r²SCAN gives ZrNiZn2 (Pmmn) (remark: metallic, and in good metals electrons carry most of the heat) a Pugh's ductility index (B/G) of 2.72, a longitudinal wave velocity of 5.05 km s⁻¹, a v_t of 2.51 km s⁻¹, a mean sound speed of 2.81 km s⁻¹, a Debye temperature (Θ_D) of 338 K and a κ_L,min of 0.91 W m⁻¹ K⁻¹. r²SCAN gives CoFeTa4 (I422, tetragonal) (remark: metallic, and in good metals electrons carry most of the heat) a Pugh's ductility index (B/G) of 2.96, a longitudinal wave velocity of 4.56 km s⁻¹, a v_t of 2.20 km s⁻¹, a mean sound speed of 2.48 km s⁻¹, a Debye temperature (Θ_D) of 295 K and a κ_L,min of 0.80 W m⁻¹ K⁻¹. r²SCAN gives B2Fe5GeNb2 (P4/mbm, tetragonal) (remark: metallic, and in good metals electrons carry most of the heat) a Pugh's ductility index (B/G) of 1.51, a longitudinal wave velocity of 6.64 km s⁻¹, a v_t of 3.94 km s⁻¹, a mean sound speed of 4.36 km s⁻¹, a Debye temperature (Θ_D) of 583 K and a κ_L,min of 1.6 W m⁻¹ K⁻¹. r²SCAN gives Mg2Ir3PdSi4 (P-4m2) (remark: metallic, and in good metals electrons carry most of the heat) a Pugh's ductility index (B/G) of 3.45, a longitudinal wave velocity of 5.15 km s⁻¹, a v_t of 2.35 km s⁻¹, a mean sound speed of 2.65 km s⁻¹, a Debye temperature (Θ_D) of 315 K and a κ_L,min of 0.87 W m⁻¹ K⁻¹. r2SCAN+rVV10 predicts that BaS4SnZn (Fdd2, orthorhombic) has a Pugh's ductility index (B/G) of 2.04, a longitudinal wave velocity of 3.98 km s⁻¹, a v_t of 2.17 km s⁻¹, a mean sound speed of 2.42 km s⁻¹, a Debye temperature (Θ_D) of 241 K and a κ_L,min of 0.52 W m⁻¹ K⁻¹. r²SCAN predicts that MnNiZn6 (P4/mmm, tetragonal) (remark: metallic, and in good metals electrons carry most of the heat) has a Pugh's ductility index (B/G) of 2.17, a longitudinal wave velocity of 4.78 km s⁻¹, a v_t of 2.56 km s⁻¹, a mean sound speed of 2.85 km s⁻¹, a Debye temperature (Θ_D) of 359 K and a κ_L,min of 0.99 W m⁻¹ K⁻¹. r²SCAN gives Cl3O6Pr3U (P63/m, hexagonal) a Pugh's ductility index (B/G) of 1.98, a longitudinal wave velocity of 4.81 km s⁻¹, a v_t of 2.64 km s⁻¹, a mean sound speed of 2.94 km s⁻¹, a Debye temperature (Θ_D) of 343 K and a κ_L,min of 0.86 W m⁻¹ K⁻¹. r²SCAN predicts that MoFeNiRh (I-4m2) (remark: metallic, and in good metals electrons carry most of the heat) has a Pugh's ductility index (B/G) of 2.23, a longitudinal wave velocity of 6.11 km s⁻¹, a v_t of 3.24 km s⁻¹, a mean sound speed of 3.62 km s⁻¹, a Debye temperature (Θ_D) of 459 K and a κ_L,min of 1.3 W m⁻¹ K⁻¹. r2SCAN+rVV10 predicts that Mg3Se2Te (Cc, monoclinic) has a Pugh's ductility index (B/G) of 2.94, a longitudinal wave velocity of 4.38 km s⁻¹, a v_t of 2.12 km s⁻¹, a mean sound speed of 2.38 km s⁻¹, a Debye temperature (Θ_D) of 232 K and a κ_L,min of 0.52 W m⁻¹ K⁻¹. r2SCAN+rVV10 predicts that Ba4Fe2I5S4 (I4/m, tetragonal) has a Pugh's ductility index (B/G) of 1.84, a longitudinal wave velocity of 3.33 km s⁻¹, a v_t of 1.87 km s⁻¹, a mean sound speed of 2.08 km s⁻¹, a Debye temperature (Θ_D) of 194 K and a κ_L,min of 0.39 W m⁻¹ K⁻¹. r²SCAN gives ordered CoIn0.2Ga0.8 (P4/mmm, tetragonal) (remark: metallic, and in good metals electrons carry most of the heat) a Pugh's ductility index (B/G) of 1.79, a longitudinal wave velocity of 5.47 km s⁻¹, a v_t of 3.09 km s⁻¹, a mean sound speed of 3.44 km s⁻¹, a Debye temperature (Θ_D) of 443 K and a κ_L,min of 1.2 W m⁻¹ K⁻¹. r²SCAN gives SrNiPdGa5 (Imm2) (remark: metallic, and in good metals electrons carry most of the heat) a Pugh's ductility index (B/G) of 1.79, a longitudinal wave velocity of 4.43 km s⁻¹, a v_t of 2.51 km s⁻¹, a mean sound speed of 2.79 km s⁻¹, a Debye temperature (Θ_D) of 317 K and a κ_L,min of 0.77 W m⁻¹ K⁻¹. r²SCAN predicts that Ni8Si (I4/mmm, tetragonal) (remark: metallic, and in good metals electrons carry most of the heat) has a Pugh's ductility index (B/G) of 2.26, a longitudinal wave velocity of 6.37 km s⁻¹, a v_t of 3.36 km s⁻¹, a mean sound speed of 3.75 km s⁻¹, a Debye temperature (Θ_D) of 511 K and a κ_L,min of 1.5 W m⁻¹ K⁻¹. r²SCAN gives Co4IrSc5 (P4/mmm, tetragonal) (remark: metallic, and in good metals electrons carry most of the heat) a Pugh's ductility index (B/G) of 1.60, a longitudinal wave velocity of 5.49 km s⁻¹, a v_t of 3.21 km s⁻¹, a mean sound speed of 3.56 km s⁻¹, a Debye temperature (Θ_D) of 423 K and a κ_L,min of 1.1 W m⁻¹ K⁻¹. As measured, CdIn2S4 (Fd-3m) has a Debye temperature of 480 K (200 K, calorimetric, effective value from heat capacity at this temperature). r²SCAN predicts that cubic CdIn2S4 has a Pugh's ductility index (B/G) of 3.00, a longitudinal wave velocity of 4.70 km s⁻¹, a v_t of 2.26 km s⁻¹, a mean sound speed of 2.54 km s⁻¹, a Debye temperature (Θ_D) of 265 K and a κ_L,min of 0.63 W m⁻¹ K⁻¹. r²SCAN gives CoNiRhV (Pmmm, orthorhombic) (remark: metallic, and in good metals electrons carry most of the heat) a Pugh's ductility index (B/G) of 1.72, a longitudinal wave velocity of 6.37 km s⁻¹, a v_t of 3.64 km s⁻¹, a mean sound speed of 4.05 km s⁻¹, a Debye temperature (Θ_D) of 527 K and a κ_L,min of 1.5 W m⁻¹ K⁻¹.